DFT results

| Formula | System | Method | Remark | Result |
|---|---|---|---|---|
| rutile tin(IV) oxide | B(i), chemical potentials referenced to the elemental phases | r2SCAN with HSE06 band edges | a lower state may be missing; an unsure finite-size correction; not checked against measurements | formation energy ΔEf with the Fermi level at the center of the bandgap -3.96 eV; thermodynamically stable charge state at EF = E_VBM + Eg/2 3 e |
| [Ru(HO2)2(H2O)4]2+ (solvent: water) | octahedral, singlet, ligand bound by 2 O, protonated at O ×2; ligand, in any protonation state: peroxide | ωB97M-V/SMD//B3LYP-D4 with no outer waters | - | HOMO energy -10.334 eV; energy of the lowest unoccupied molecular orbital (which may be diffuse) -2.335 eV; ΔE_solv (continuum model) -962.2 kJ mol⁻¹; magnitude of the dipole moment with the center of mass as origin 10.99 D |
| Ruddlesden–Popper (RP) compound Sr5Ti4O13 | (001) film clamped to the lattice of SrRuO3, space group C2/c, the ideal Ruddlesden-Popper cell's axes a ≤ b | LDA | the same calculation in PBEsol on the r2SCAN+rVV10 structure missed its lab check | ion-clamped dielectric constant in the a direction 5.87; relative permittivity at optical frequencies for E ∥ b 5.87; ε∞ along c 5.70 |
| adsorbed NH3 on clean GaN(10-10) | molecular adsorbate, areal density 1.01 nm⁻² | r2SCAN+rVV10 | not checked against measurements | adsorption energy (negative if bound) -1.65 eV |